DFT results

- Sc2InS4 (space group #227): r2SCAN volume 22.6 Å3/atom
- Zr3SnO8 (space group #215): r2SCAN (remark: without LO-TO splitting) maximum zone-center phonon frequency (no LO-TO splitting) 726 cm⁻¹
- Sc4SiN3 (space group P63/mmc), (10-12) surface: r2SCAN E_vac − E_F 3.11 eV
- Y2InGa2 (space group #127): r2SCAN volume 22.9 Å3/atom
- CaPtAl6 (space group #123), (201) slab: r2SCAN surface energy 1.21 J/m²
- Zr4Os2In5 (space group #10): r2SCAN net magnetization 0.00 μB/atom
- BaAl4 (space group #139): G₀W₀@r2SCAN G0W0 quasiparticle lifetime of electrons 2 eV above the Fermi level 10.7 fs, inelastic mean free path of electrons at 2 eV from one-shot GW 8.4 nm, inelastic mean free path of electrons at 5 eV from one-shot GW 1.7 nm, G0W0 quasiparticle lifetime of holes 2 eV below the Fermi level 8.9 fs, G0W0 hole inelastic mean free path at 2 eV 4.7 nm
- RbIr4Sb12 (space group Im-3): r2SCAN v_F (rms) 2.62 10⁵ m/s, ħω_p,a 1.89 eV, plasma energy along the b direction 1.89 eV, unscreened plasma frequency along c 1.89 eV